Computed values

Compound & Symmetry & System & Method & ⟨d(Al–O)⟩ over 5 O neighbors of the defect Al [Å] \\
\hline
cubic Sc$_{2}$O$_{3}$ & #206 & aluminum substituting for scandium, C1 defect of charge -1, with weakly broken S$_{6}$ symmetry & HSE06 at r²SCAN's lattice & 1.962 \\